{"compound": "Mg2InN", "space_group": "R-3m", "system": "neutral Mg vacancy, 28-atom cell, from the pure elements", "method": "SCAN", "remark": "doubtful: it includes the strain energy of another functional's geometry", "E_f [eV]": 3.13}